Calculated properties

r²SCAN gives BaRh3B2 [P6/mmm] (+1% biaxial strain in the (0001) plane) a DOS within ~0.2 eV of E_F of 0.280 states/eV per atom, an E(ε) − E(0) of 3.318 meV/atom and an average in-plane normal stress (+ tensile, − compressive) of 3.810 GPa. r2SCAN+SOC predicts that TaZrCGe [P-6m2] has a DOS within ~0.2 eV of E_F of 0.493 states/eV per atom.